Calculated properties

r2SCAN+rVV10 predicts that Bi2Sn2O5 [P-4m2] has a density of 7.90 g/cm³, an energy above competing phases of 296 meV/atom, a cohesive energy of 4.19 eV/atom and a states at Fermi level of 0.03 per eV per atom.
DFT-r2SCAN predicts that LiSiB6 [Cmce] has a density of 2.35 g/cm³, an energy above competing phases of -66 meV/atom and a cohesive energy of 5.65 eV/atom.
r2SCAN+rVV10 predicts that PbMgCd4O2(OH)6F4 [Pm] has a net magnetic moment of 0.00 μB per atom.
r2SCAN+rVV10 gives Ti2MnNiSi2 [Pmn21] a volume of 13.4 Å³ per atom.
DFT-r2SCAN predicts that V12Ni3Ga4N4S(10-10) [R3] (nonmagnetic calculation) has a surface energy of 2.40 J/m².
r2SCAN+rVV10 predicts that ScHg2Sn(221) [Cmcm] has a work function of 4.17 eV.
DFT-r2SCAN predicts that SrTaCu2As3 [Pnma] has a volume of 19.2 Å³ per atom.
AFQMC on the volume (with the RPA's size correction) predicts that ScSe2 [C2/m] has a bulk modulus by AFQMC of 44 GPa, a volume by AFQMC of 23.79 Å³ per atom and a correction by AFQMC to the volume of -2.8 %.
DFT-r2SCAN predicts that Mg2TiNbO5N [P1] has a volume of 10.8 Å³ per atom.
DFT-r2SCAN gives CuSi3 [P-3m1] a density of 3.45 g/cm³, an energy above competing phases of 104 meV/atom, a cohesive energy of 4.40 eV/atom and a states at Fermi level of 0.12 per eV per atom.
DFT-r2SCAN gives BaV2Sb2 [P21/m] (remark: the magnetic order is undecided) a net magnetic moment of 0.15 μB per atom.
r2SCAN+U predicts that Fe11O16 [P63mc] has a net magnetic moment of 0.52 μB per atom.